Calculated properties

gaseous Sn(iPr)(NMe2)2, name: bis(dimethylamido)(isopropyl)tin by binary-encounter-Bethe (BEB) theory on G0W0 levels//ωB97X-D3(BJ) (remark: not checked against measurements) -> total cross section for ionization by electron impact at 50 eV 30.5 Å², total cross section for ionization by electron impact at 70 eV 31.7 Å², total cross section for ionization by electron impact at 100 eV 30.4 Å², total cross section for ionization by electron impact at 200 eV 23.6 Å², total cross section for ionization by electron impact at 500 eV 13.6 Å², total cross section for ionization by electron impact at 1000 eV 8.18 Å²
boron substituting for silicon with added hydrogen close to the interface between Si4O5N2 and Si(001), 7.7 Å on the silicon side of interface no. 1 by r2SCAN (remark: one site in one model; one charge is only metastable; the passivant doesn't stay bonded at the defect; the same calculation in HSE06 missed its lab check) -> thermodynamic charge-state transition energy (-1/-2) from the top of the silicon valence band 1.23 eV
SiH3CH3 adsorbed on Si-terminated PtSi(011) (axes b < a < c) precovered with 3.8 CH2CHCH2 per nm², 1.58 nm² surface supercell by RPBE//rev-vdW-DF2 (remark: the same calculation in rev-vdW-DF2 missed its lab check on clean surfaces) -> adsorption energy (negative values indicate binding) 0.26 eV, adsorption energy relative to that on the clean surface (positive = destabilized) 0.09 eV
transition state for the gas-phase protolysis reaction NbF5 + PH3 → Nb(PH2)F4 + HF, reaction path with spin multiplicity 1 by ωB97X-D3(BJ) -> imaginary frequency magnitude 861 cm-1, Hirshfeld charge of the first reactant fragment -0.13 e
4H-silicon carbide, F_C-C_Si, Si at the h site, C at the k site, total moment 0 μB for q = +3 and 1 μB for q = +2, metastable geometry for q = +3 by r2SCAN (remark: this method missed its lab check) -> (+3/+2) level relative to the valence band maximum 0.47 eV, (+3/+2) level's depth below the conduction band minimum 2.14 eV
corundum (aluminum oxide), Be_Al defect, C3-symmetric defect with net charge -1 by PBEsol at r2SCAN's lattice -> average distance between the defect Be atom and 3 neighboring O atoms 1.648 angstrom
m-Hf0.5Zr0.5O2 (space group P21/c) with substitutional Sc at 3.12% of cation sites and F at 1.56% of anion sites, cell and ions relaxed to zero stress, single Zr16Hf15ScO63F SQS cell by r2SCAN+rVV10 -> theoretical density 7.799 g/cc, effective polar phonon frequency 349 cm-1
ruthenium aluminide in Pm-3m, rhenium atoms randomly occupying aluminum lattice sites, c = 11.8/100 per lattice site, or 24% relative to Al sites only by r2SCAN on PBEsol geometries -> density of states at the Fermi level 0.35 states/(eV atom)
IGZO in P2/m, Sn_In-N_O, ordered cation sublattice, In site [6 O, avg. 2.19 Å] and O site [1 Ga + 3 In, avg. 2.15 Å], net moment 1 μB (charge +3) and 2 μB (charge +2), charge +2 in a metastable configuration by HISS (remark: it has rearranged away from the named sites; one charge is never the lowest (negative U); the pair isn't bound at some charges; such values missed their lab check) -> E(q = +3, Req of q = +2) − E(q = +3, Req of q = +3) 1.56 eV
aluminum nitride, H_i-Zn_Al, M_tot = 0 μ_B at q = 0, M_tot = 1 μ_B at q = -1, metastable state at q = 0 by HISS (remark: one charge is never the lowest (negative U); such values missed their lab check) -> vertical optical transition energy for electron ionization at q = -1 5.47 eV, photon energy of vertical emission on hole capture at charge -1, if radiative 1.15 eV
Sr-Ta co-doped m-Hf0.5Zr0.5O2 (P21/c), 3.12 cat% Sr and 6.25 cat% Ta, cell and ions relaxed to zero stress, single Zr15Hf14Ta2SrO64 SQS cell by r2SCAN+rVV10 -> Bader charge of Ta (average) 3.04 e, Bader charge of Hf (average) 2.72 e, Bader charge of Zr (average) 2.68 e, Bader charge of Sr (average) 1.58 e, Bader charge of O (average) -1.34 e
zinc-blende InP in F-43m, Si on In's site next to a vacancy of P, charge +1, Cs symmetry, local vibrational mode: the 3rd highest of 5, in a phonon gap by r2SCAN (remark: its lab check passed, but had no case like this) -> ²⁸Si→³⁰Si isotope shift of the harmonic frequency for the defect's Si atom -1.7 cm-1
a 5-atom Mg cluster on monolayer 1T-PtSe2, lowest flat-lying form by r2SCAN+rVV10 (remark: the flat form isn't level) -> shortest Mg-Mg distance in the cluster 2.88 angstrom, d_min(Se_surf) 2.53 angstrom, cluster charge by Bader (QTAIM) partitioning 4.46 e, total Hirshfeld spin moment of the cluster 0.0 μ_B, binding energy of the cluster to the surface, relative to the free cluster in the same frozen geometry (positive if bound) 4.79 eV
aqueous-phase Si–O bond breaking by H3PO4 in the Si(OH)3-OC(O)CH3 cluster modelling deposited SiO2, with 3 extra explicit water molecules and 1 M etchant, via an associative route by ωB97M-V/SMD//B3LYP-D4 (remark: this method missed its lab check; in ωB97M-V/SMD it lies below a neighboring minimum, so is no barrier from that side) -> Gibbs free energy of TS2 (Si–O bond cleavage with 2 H transfers) relative to the separated reactants at 25 °C 27.6 kJ mol⁻¹
amorphous indium zinc oxide with an atomic In:Zn ratio of 2:1, Zn atom (bonded to 4 O; 3.77 Å from the defect) at an O vacancy holding one H (charge +1; as H on metal; the missing O was bonded to 4 In; nearest metals In at 2.1 Å, In at 2.2 Å, In at 2.4 Å, In at 2.8 Å and Zn at 3.7 Å) by LAK on r2SCAN geometries (remark: such values missed their lab check; a learned potential made the glass; the structure isn't a minimum in HSE06) -> ⁶⁷Zn NQCC (C_Q) 18.4 MHz
zinc-blende ZnS in F-43m, interstitial F by r2SCAN with HSE06 band edges (remark: a lower state may be missing) -> max. stable charge state q 1 e, lowest stable defect charge state -1 e
amorphous gallium zinc oxide with an atomic Ga:Zn ratio of 1:2, H atom (of a hydroxyl; nearest O at 0.979 and 1.85 Å; its O has Ga at 1.90 Å (which has 4 O), Ga at 2.24 Å (5 O), Zn at 2.28 Å (4 O)) at interstitial H (charge +1; as a hydroxyl; nearest metals Ga at 2.4 Å, Zn at 2.5 Å, Zn at 2.5 Å, Zn at 2.7 Å and Zn at 2.7 Å) by LAK on r2SCAN geometries (remark: such values missed their lab check, which had only other elements; a learned potential made the glass; includes a lasting rearrangement of the glass) -> quadrupolar coupling C_Q(²H) 0.246 MHz, EFG asymmetry parameter η 0.07
hydroxylated hexagonal La2O3(0001), with 10.0 OH per nm², band of the bend of OH bonded to two La (mixed with the bend of OH bonded to three La; one mode per cell) at the reacting site after the step O-H* + HfCl4 → O-HfCl3* + HCl, 1.2 nm² cell by rev-vdW-DF2 (remark: such values missed their lab check in r2SCAN+rVV10; one of several forms of this termination; the product may have lower forms; less sure, as it couples to atoms that were held) -> harmonic normal-mode frequency 486 cm-1
loss of one H atom from adsorbed PH3 to the surface, forming PH2* and H*, on Al-terminated Ni2Al3(10-11) by optB88-vdW//rev-vdW-DF2 (remark: the same calculation in rev-vdW-DF2 missed its lab check) -> reaction barrier measured from the adsorbed reactant 0.36 eV, TS energy vs. gas-phase reactant -0.38 eV
thermal ALD of NiSi on Ni/Si-terminated NiSi(010) (axes b < a < c) from Ni(tmeda)Cl2, then SiH2I2, doses: 10 Pa for 2 s then 100 Pa for 10 s, with 5 s purges, tmeda: tetramethylethylenediamine by a mean-field microkinetic model on rev-vdW-DF2 (worse than guessing on published processes) (remark: this model missed its lab check; growth from the precursor alone may be false; the model has no sink for the precursor's carbon, so any that stays limits growth; some by-products' volatility is assumed; saturation is unsure, as dense layers rebuild the surface; by-products leave only because the model's crowding weakens their binding; self-limited growth, off the film's composition, with solid Si3N4 favoured; the amount may depend on the film's assumed reach) -> net growth per cycle of nickel at a deposition temperature of 400 °C 22 atoms/nm², net growth per cycle of silicon at a deposition temperature of 400 °C 44 atoms/nm²
one Au atom adsorbed on the Ir(111) slab with an applied equibiaxial tensile strain of 3% by r2SCAN+rVV10 (remark: the program warned about an electronic state) -> minimum adatom–Ir distance in the ground-state adsorption geometry 2.68 angstrom, adatom height at the lowest-energy site, relative to the outermost atom of the clean surface 2.10 angstrom, atoms-in-molecules (AIM) charge at the lowest-energy site -0.09 e, magnitude of the Hirshfeld atomic spin population N↑ − N↓ of the adatom at the minimum-energy site 0.00 μ_B, energy of the hcp hollow relative to the fcc hollow 0.088 eV
one Au atom on a free-standing 1H-MoSe2 monolayer with an Se tetravacancy, two adjacent sites vacant in both the top and bottom faces, at the transition state for crossing the sheet by r2SCAN+rVV10 -> atom-to-midplane distance of the sheet 0.00 angstrom, Bader charge on the Au atom -0.74 e, Hirshfeld magnetic moment of Au 0.09 μ_B, closest Au–Mo distance 2.45 angstrom, energy penalty for distorting the sheet 2.70 eV
layered hexagonal (held flat) AlN with Sr on 12.5% of the cation sites and Zr on 12.5% of the cation sites, stress-free, one quasi-random Al36Sr6Zr6N48 cell by r2SCAN (remark: not checked against measurements) -> energy difference from the wurtzite phase, E − E_wurtzite 216.6 meV per formula unit
atomic O on the Mo/Si-terminated tetragonal MoSi2(110) surface, O coverage 9.3 atoms/nm² (5 per cell), most weakly bound adatom at its most stable site, the rest staying adsorbed by rev-vdW-DF2 -> ν_min(O) (lowest of 3 modes, fixed host) 420 cm-1, O vib. freq. (fixed host, 2nd highest of 3 modes) 474 cm-1, highest of the three O normal-mode frequencies in a rigid host 602 cm-1
InAlP2 (P-4m2) with Cd on 12.5% of the In sites (1.4×10²¹ cm⁻³), ordered alloy, periodic array of neutral dopants, at the undoped r2SCAN lattice, no spin-orbit coupling by LAK on r2SCAN geometries (remark: not checked against measurements) -> energy of the conduction-band valley at fractional position 0.21 along the Γ→Z line relative to the conduction-band minimum, undoped host 0.137 eV, change upon doping in the energy offset from the CBM of the conduction valley at fractional position 0.21 on the path from Γ to Z -0.003 eV, Ec(R) − E_CBM in the undoped host 0.324 eV, change in the R-point conduction valley energy measured from the band edge due to doping 0.002 eV
Ge(100)-(2×1) fully covered by OH–Ge–Ge–H dimers, all oriented the same way within the row, etch step (*Ge)2(*GeH)Ge(OH) + HCl(g) → (*Ge)(*GeH)GeCl(OH) + *GeH (HCl breaking the Ge-Ge back bond), at the Ge coordinated before reaction to one O (1.80 Å) and three Ge (2.44, 2.45, 2.52 Å), the 2.45 Å bond breaking, 1.28 nm² cell by RPBE//r2SCAN+rVV10 (remark: not checked against measurements; a proton is already shared or passed in the adsorbed state) -> E_ads of the reactant (negative if bound) -0.11 eV
pseudomorphic Si0.5Ge0.5/Si(001), Ge vacancy (charge 0; 2.1 Å into the Si0.5Ge0.5 from the interface; nearest its centre are Si at 2.0 Å, Si at 2.0 Å and Ge at 2.1 Å) in a stack by PBEsol on HSE06 geometries (remark: atoms' shifts narrowly missed their lab check; one small model of the interface) -> initial-state ΔBE(Ge 2p) due to the defect (avg. of 2 atoms, 3.8 Å from defect center) -0.07 eV, initial-state ΔBE(Si 2p) due to the defect (avg. of 5 atoms, 3.9 Å from defect center) -0.08 eV, initial-state shift in the 2p binding energy of one germanium atom caused by the defect centered 3.9 Å away -0.05 eV, initial-state shift in the 2p binding energy of one silicon atom caused by the defect centered 4.4 Å away 0.00 eV
amorphous Ga-Zn oxide (Ga:Zn = 5:1), O atom (bonded to 3 Ga; 2.96 Å from the defect) at interstitial H (charge -1; as H on metal; nearest metals Ga at 1.5 Å, Ga at 2.7 Å, Ga at 2.8 Å, Ga at 3.2 Å and Zn at 3.4 Å) by r2SCAN (remark: not checked against measurements; a learned potential made the glass; usually not the lowest form at this charge; without the cell's charged background, about 0.2 eV higher per unit of positive charge; with the core hole its sign may differ) -> initial-state contribution to the O 1s binding energy shift from the average over O atoms in the defect-free film 0.24 eV, initial-state oxygen 1s core-electron binding energy minus that of the same atom without the defect 0.04 eV
monoclinic zirconium dioxide, La_Zr defect, N↑ − N↓ equivalent to 3 μB at q = +2 and 2 μB at q = +1 by HSE06 (remark: the same atoms are lower as another defect; the host itself traps this carrier about as well) -> (+2/+1) level relative to the valence band maximum 0.32 eV, (+2/+1) level's depth below the conduction band minimum 4.97 eV
CoAl in Pm-3m, antisite disorder, long-range order parameter 0.91, where 1 is ordered and 0 random, begun with parallel moments by r2SCAN on PBEsol geometries (remark: from only two cells; a cell was relaxed with other moments than it ended with; this functional tends to overestimate metals' moments) -> mean absolute local magnetic moment 0.29 μ_B, highest absolute value of the atom-resolved magnetic moments mi 2.17 μ_B
Sb at the coincidence interface of Mo(110) with β-Si3N4(0001), one solute atom per 1.05 nm², matched at 15:2 surface cells, rotated by 19.5°, Si3N4 strained by 3.6% and 1.5% by PBEsol (remark: the same calculation in r2SCAN missed its lab check; an idealized interface, with no sites tried inside the Si3N4; the fracture surfaces are metastable) -> solute-induced change in the work of separation per solute atom in the Rice-Wang model, solute on the Mo side after fracture (negative = embrittling) -1.42 eV
interstitial H in non-crystalline In-W oxide of metal ratio In:W = 14:1, average over sites by HISS + transition-state theory with r2SCAN prefactors (remark: a learned potential made the glass; not checked against measurements; in r2SCAN it would probably ionise first at most sites) -> lg(k/s⁻¹) for the lowest-barrier H jump from metal to metal at 100 °C in charge state -1 -0.4, lg(k/s⁻¹) for the lowest-barrier H jump from metal to metal at 250 °C in charge state -1 3.5, lg(k/s⁻¹) for the lowest-barrier H jump from metal to metal at 400 °C in charge state -1 5.6